DFT results

Crystal & Space group & Case & Theory & Result \\
\hline
MnP-type NiSi & - & point defect Ga$_\text{Si}$, 25% Ga-doped, under -0.5% (001) epitaxial strain & PBEsol & cell parameter a 5.113 Å; b-axis length 3.299 Å; c-axis length 5.701 Å; mean dopant–neighbour distance over the 8 closest atoms 2.457 Å; volumetric strain based on volume per atom 2.252 % \\
orthorhombic HfWO$_{5}$ & Pmma & neutral point defect V$_\text{W}$, cell size N$_{atoms}$ = 28 & PBEsol & net spin magnetic moment per cell 6 μ_B; largest on-site spin moment 1.095 μ_B \\